When hafnium titanium vanadium oxide (HfTi2VO8) (space group P2/m, no. 10) is calculated with DFT-LDA, the maximum site-projected spin moment is 0.922 μ_B.

When ordered Sn0.5Ge0.25Si0.25 (space group R3m, no. 160) is calculated with DFT (PBE) (remark: without LO-TO splitting), the highest-frequency Γ mode without LO–TO splitting is 317 cm⁻¹.

We ran DFT (PBE) on Y3C2Br (11-20) (space group P-3m1, no. 164) (3.6 Å thick layer) (remark: doubtful: the gap is so narrow that the bands may be crossed or inverted) and found that its theoretical direct band gap is 0.100 eV.

When the (110) surface of Pb2TeS (space group P4/mmm) (6.3 Å film) is calculated with HSE03, the conduction band minimum below the vacuum level is 3.4 eV.

We ran r2SCAN meta-GGA on the (010) facet of indium gallium phosphide (InGa5P6) (space group Cm, no. 8) (17.5 Å thick layer) and found that its IP is 5.5 eV.

We ran HSE06@PBE on o-HfO2 (100) (space group Pca2_1, no. 29) (10.5 Å thick layer) and found that its theoretical band gap is 6.0 eV. Experimentally, bulk HfO2 (monoclinic, P21/c) has a band gap of 5.7 eV.

When the Cu-Al compound CuAl3 (space group C2/m, no. 12) is calculated with PET-OMat-S (machine-learned potential), the mean atomic volume is 15 Å³/atom.

We ran DFT (PBEsol) on cadmium zirconium nitride (CdZrN2) (space group R-3m, no. 166) and found that its Hill-averaged shear modulus GH is 64.64 GPa, its isotropic Young's modulus in the Voigt–Reuss–Hill (VRH) scheme is 174.2 GPa, its elastic stiffness c11 is 391.7 GPa, its elastic stiffness c12 is 119.8 GPa and its elastic stiffness c13 is 107.2 GPa.